Computed values

At the r²SCAN level, monoclinic rubidium niobium fluoride Rb₂NbF₇ (C2/c, No. 15) shows an energy offset between the first and second valence bands of 0.00 eV.